Mn(NH2)2 (I-42d) by derived from the RPA on the spins' coupling (on r²SCAN+U's orbitals) => lead of the best antiparallel order over parallel spins by the RPA 81 meV per magnetic atom